DFT results

compound; space group; case; method; nearest-neighbour Se–Bi distance, charge state 0 [Å]; magnitude of the Se displacement from its lattice site for defect charge 0 [Å]
BiSbTe3; P2/m, no. 10; Se_Te center, ordered alloy, 1e Wyckoff site, mixed Sb2Bi4 coordination shell, average bond length 3.23 Å; HSE06 hybrid DFT; 3.10; 0.01